According to r²SCAN, an O atom (bonded to 1 In and 3 Zn; 3.34 Å from the defect) at an O vacancy (charge 0; the missing O was bonded to 1 In and 3 Zn; nearest metals In at 1.4 Å, Zn at 1.9 Å, Zn at 2.0 Å, Zn at 2.2 Å and Zn at 3.2 Å) in a-InGaZnO (In:Ga:Zn = 2:1:3) (remark: such values missed their lab check; a learned potential made the glass; the sign means little, as η is near 1) has a ¹⁷O QCC (C_Q) of 0.89 MHz and an asymmetry ηQ of the quadrupole coupling tensor of 0.95. At the HSE06 on r²SCAN geometries level, an O atom (bonded to 2 In and 2 Zn at 1.98 to 2.24 Å) in non-crystalline In-Zn oxide of metal composition In:Zn = 1:1 (defect-free, melt-quenched sample 5) (remark: such values missed their lab check; a learned potential made the glass) shows a ¹⁷O QCC (C_Q) of -4.43 MHz. At the LAK on r²SCAN geometries level, an O atom (bonded to 2 In and 2 Ga; 3.34 Å from the defect) at an O vacancy (charge 0; the missing O was bonded to 1 In, 1 Ga and 1 Zn; nearest metals Ga at 1.6 Å, Zn at 1.6 Å, In at 1.9 Å, Ga at 3.5 Å and Ga at 3.6 Å) in amorphous InGaZnO4 (cooled at 3 K/ps) (remark: such values missed their lab check; a learned potential made the glass) shows a ¹⁷O QCC (C_Q) of 2.15 MHz. According to LAK on r²SCAN geometries, an O atom (bonded to 4 In; 2.83 Å from the defect) at an O vacancy holding one H (charge +1; as H on metal; the missing O was bonded to 4 In; nearest metals In at 2.2 Å, In at 2.3 Å, In at 2.3 Å, In at 2.4 Å and In at 3.6 Å) in non-crystalline In-Ga oxide of metal composition In:Ga = 3:1 (remark: such values missed their lab check; a learned potential made the glass) has a ¹⁷O QCC (C_Q) of -1.94 MHz. According to HSE06 on r²SCAN geometries, an O atom (bonded to 2 Ga and 2 Zn at 1.89 to 2.20 Å) in non-crystalline Ga-Zn oxide of metal composition Ga:Zn = 1:2 (defect-free, melt-quenched sample 5) (remark: such values missed their lab check; a learned potential made the glass) has a ¹⁷O QCC (C_Q) of 2.12 MHz. According to LAK on r²SCAN geometries, an O atom (bonded to 1 In, 1 Ga and 2 Zn; 3.10 Å from the defect) at interstitial H (charge +1; as a hydroxyl; nearest metals Ga at 2.2 Å, Ga at 2.4 Å, Zn at 2.5 Å, In at 3.0 Å and In at 3.0 Å) in a-InGaZnO (In:Ga:Zn = 3:2:1) (remark: such values missed their lab check; a learned potential made the glass) has a ¹⁷O QCC (C_Q) of -4.30 MHz. At the r²SCAN level, an O atom (bonded to 4 In at 2.16 to 2.30 Å) in non-crystalline In-Ga oxide of metal composition In:Ga = 2:1 (defect-free, melt-quenched sample 6) (remark: such values missed their lab check; a learned potential made the glass) shows a ¹⁷O QCC (C_Q) of 4.32 MHz and an asymmetry ηQ of the quadrupole coupling tensor of 0.20. At the HSE06 on r²SCAN geometries level, an O atom (bonded to 3 Zn; 3.08 Å from the defect) at an O vacancy holding one H (charge +1; as H on metal; the missing O was bonded to 2 Ga and 1 Zn; nearest metals Ga at 1.8 Å, Zn at 2.0 Å, Ga at 2.8 Å, Ga at 3.5 Å and Ga at 3.6 Å) in amorphous Ga-Zn oxide (Ga:Zn = 1:1) (remark: such values missed their lab check; a learned potential made the glass) shows a ¹⁷O QCC (C_Q) of 3.21 MHz. At the r²SCAN level, an O atom (bonded to 3 Ga; 2.87 Å from the defect) at an O vacancy (charge +2; the missing O was bonded to 3 Ga; nearest metals Ga at 2.4 Å, Ga at 2.7 Å, Ga at 2.9 Å, Ga at 3.3 Å and Ga at 3.5 Å) in a-InGaZnO (In:Ga:Zn = 1:4:1) (remark: such values missed their lab check; a learned potential made the glass) shows a ¹⁷O QCC (C_Q) of 4.55 MHz and an asymmetry ηQ of the quadrupole coupling tensor of 0.39. At the HSE06 on r²SCAN geometries level, an O atom (bonded to 1 In, 1 Ga and 1 Zn; 3.24 Å from the defect) at interstitial H (charge -1; as a hydroxyl; nearest metals Zn at 2.2 Å, In at 2.4 Å, Zn at 2.4 Å, Zn at 2.7 Å and Zn at 3.0 Å) in a-InGaZnO (In:Ga:Zn = 1:1:2) (remark: such values missed their lab check; a learned potential made the glass; it may ionize in a larger cell; metals trap two of the electrons, and in HSE06 such forms are almost never as stable as charge +1; the sign means little, as η is near 1) shows a ¹⁷O QCC (C_Q) of -4.58 MHz. According to LAK on r²SCAN geometries, an O atom (bonded to 4 In; 3.77 Å from the defect) at an O vacancy holding one H (charge -1; as H on metal; the missing O was bonded to 3 In and 1 Ga; nearest metals Ga at 1.6 Å, In at 1.8 Å, In at 2.3 Å, In at 2.7 Å and In at 3.4 Å) in a-InGaZnO (In:Ga:Zn = 3:1:1) (remark: such values missed their lab check; a learned potential made the glass; metals trap two of the electrons, and in HSE06 such forms are almost never as stable as charge +1) has a ¹⁷O QCC (C_Q) of 4.86 MHz. At the r²SCAN level, an O atom (bonded to 2 In and 1 Zn; to 2 In and 2 Zn without the defect; 1.55 Å from the defect) at an O vacancy holding two H (charge +2; as one H on metal and a hydroxyl; the missing O was bonded to 2 In and 1 Zn; nearest metals Zn at 1.9 Å, In at 2.3 Å, In at 2.5 Å, Zn at 2.7 Å and In at 3.4 Å) in non-crystalline In-Zn oxide of metal composition In:Zn = 5:1 (remark: such values missed their lab check; a learned potential made the glass) shows a ¹⁷O QCC (C_Q) of -3.87 MHz and an asymmetry ηQ of the quadrupole coupling tensor of 0.46. According to HSE06 on r²SCAN geometries, an O atom (bonded to 2 Ga and 1 Zn; 3.32 Å from the defect) at an O vacancy (charge +2; the missing O was bonded to 3 Ga and 1 Zn; nearest metals Ga at 1.9 Å, Ga at 2.3 Å, Zn at 2.5 Å, Ga at 2.8 Å and Ga at 3.0 Å) in non-crystalline Ga-Zn oxide of metal composition Ga:Zn = 5:1 (remark: such values missed their lab check; a learned potential made the glass; includes a lasting rearrangement of the glass) has a ¹⁷O QCC (C_Q) of 5.55 MHz. According to LAK on r²SCAN geometries, an O atom (bonded to 4 In; 2.71 Å from the defect) at an O vacancy (charge +2; the missing O was bonded to 4 In; nearest metals In at 2.2 Å, In at 2.5 Å, In at 2.5 Å, In at 2.6 Å and In at 3.1 Å) in a-InGaZnO (In:Ga:Zn = 4:1:1) (remark: such values missed their lab check; a learned potential made the glass) has a ¹⁷O QCC (C_Q) of 2.93 MHz. At the LAK on r²SCAN geometries level, an O atom (bonded to 3 Ga; 3.97 Å from the defect) at an O vacancy with one H 3.5 Å away (charge -1; as H on metal; the missing O was bonded to 2 Ga and 1 Zn; the metals nearest to the vacant site are Ga at 1.3 Å, Ga at 1.8 Å, Zn at 2.1 Å, Ga at 3.2 Å and Ga at 3.5 Å) in amorphous Ga-Zn oxide (Ga:Zn = 2:1) (remark: such values missed their lab check; a learned potential made the glass; metals trap two of the electrons) shows a ¹⁷O QCC (C_Q) of 5.41 MHz. At the r²SCAN level, an O atom (bonded to 3 In and 1 Zn; 3.61 Å from the defect) at interstitial H (charge +1; as a hydroxyl; nearest metals In at 2.6 Å, In at 2.6 Å, Zn at 2.7 Å, In at 2.8 Å and In at 3.3 Å) in amorphous In-Ga-Zn oxide (In:Ga:Zn = 10:1:1) (remark: such values missed their lab check; a learned potential made the glass) shows a ¹⁷O QCC (C_Q) of 4.01 MHz and an asymmetry ηQ of the quadrupole coupling tensor of 0.86. According to LAK on r²SCAN geometries, an O atom (bonded to 3 In and 1 Zn; 3.20 Å from the defect) at an O vacancy with one H 2.5 Å away (charge -1; as H on metal; the missing O was bonded to 1 In and 3 Zn; the metals nearest to the vacant site are In at 1.6 Å, Zn at 1.8 Å, Zn at 1.8 Å, Zn at 2.1 Å and In at 3.4 Å) in non-crystalline In-Zn oxide of metal composition In:Zn = 1:2 (remark: such values missed their lab check; a learned potential made the glass; it may ionize in a larger cell; metals trap two of the electrons, and in HSE06 such forms are almost never as stable as charge +1) has a ¹⁷O QCC (C_Q) of 2.72 MHz. According to HSE06 on r²SCAN geometries, an O atom (bonded to 1 In, 1 Ga and 2 Zn at 1.83 to 2.35 Å) in a-InGaZnO (In:Ga:Zn = 5:1:6) (defect-free, melt-quenched sample 5) (remark: such values missed their lab check; a learned potential made the glass) has a ¹⁷O QCC (C_Q) of -3.25 MHz. At the LAK on r²SCAN geometries level, an O atom (bonded to 1 In and 2 Zn; to 2 In and 2 Zn without the defect; 2.80 Å from the defect) at an O vacancy holding one H (charge -1; as H on metal; the missing O was bonded to 3 In and 1 Zn; nearest metals Zn at 1.8 Å, In at 1.9 Å, Zn at 2.0 Å, In at 2.8 Å and In at 3.7 Å) in amorphous In-Zn oxide (In:Zn = 1:3) (remark: such values missed their lab check; a learned potential made the glass; it may ionize in a larger cell; metals trap two of the electrons, and in HSE06 such forms are almost never as stable as charge +1; includes a lasting rearrangement of the glass) shows a ¹⁷O QCC (C_Q) of 3.68 MHz. At the HSE06 on r²SCAN geometries level, an O atom (bonded to 3 In and 1 Ga; 3.43 Å from the defect) at interstitial H (charge +1; as a hydroxyl; nearest metals Ga at 2.5 Å, In at 2.7 Å, In at 2.7 Å, Ga at 2.8 Å and In at 3.1 Å) in amorphous In-Ga oxide (In:Ga = 1:1) (remark: such values missed their lab check; a learned potential made the glass; the sign means little, as η is near 1) shows a ¹⁷O QCC (C_Q) of -2.32 MHz. At the r²SCAN level, an O atom (bonded to 1 In and 2 Ga at 1.84 to 2.18 Å) in a-InGaZnO (In:Ga:Zn = 1:3:2) (defect-free, melt-quenched sample 8) (remark: such values missed their lab check; a learned potential made the glass) shows a ¹⁷O QCC (C_Q) of 4.64 MHz and an asymmetry ηQ of the quadrupole coupling tensor of 0.44. According to LAK on r²SCAN geometries, an O atom (of a hydroxyl; neighbours In at 2.28 Å (which has 6 O), In at 2.36 Å (6 O), In at 2.53 Å (4 O); H at 0.995 Å; 0.99 Å from the defect) at interstitial H (charge -1; as a hydroxyl; nearest metals In at 2.4 Å, In at 2.7 Å, In at 2.7 Å, In at 2.8 Å and Zn at 2.8 Å) in non-crystalline In-Zn oxide of metal composition In:Zn = 2:1 (remark: such values missed their lab check; a learned potential made the glass; the structure isn't a minimum in HSE06; it may ionize in a larger cell; metals trap two of the electrons, and in HSE06 such forms are almost never as stable as charge +1) has a ¹⁷O QCC (C_Q) of -5.10 MHz and an asymmetry ηQ of the quadrupole coupling tensor of 0.35. At the HSE06 on r²SCAN geometries level, an O atom (bonded to 2 In and 2 Zn; 3.15 Å from the defect) at an O vacancy (charge 0; the missing O was bonded to 1 In and 2 Ga; nearest metals Ga at 1.1 Å, Ga at 1.7 Å, In at 2.6 Å, In at 3.0 Å and Zn at 3.3 Å) in amorphous In-Ga-Zn oxide (In:Ga:Zn = 2:1:1) (remark: such values missed their lab check; a learned potential made the glass) shows a ¹⁷O QCC (C_Q) of 3.84 MHz. According to HSE06 on r²SCAN geometries, an O atom (bonded to 1 In and 2 Ga; 3.23 Å from the defect) at interstitial H (charge -1; as a hydroxyl; nearest metals Ga at 2.6 Å, Ga at 2.6 Å, Ga at 2.8 Å, Ga at 2.8 Å and In at 3.0 Å) in non-crystalline In-Ga oxide of metal composition In:Ga = 1:5 (remark: such values missed their lab check; a learned potential made the glass; the structure isn't a minimum in HSE06; metals trap two of the electrons, and in HSE06 such forms are almost never as stable as charge +1; includes a lasting rearrangement of the glass) has a ¹⁷O QCC (C_Q) of 2.18 MHz.